{"formula": "triclinic Al₂BaSiSe₆", "sg": "No. 1", "case": "+1.2% biaxial strain in the (010) plane", "xc": "DFT-HSE06", "remark": "without LO-TO splitting", "highest optical phonon frequency at Γ [cm⁻¹]": 447}
{"formula": "Ga2AlBAs4", "sg": "I-42m", "xc": "DFT-HSE06", "theoretical minimum vertical band gap [eV]": 1.668}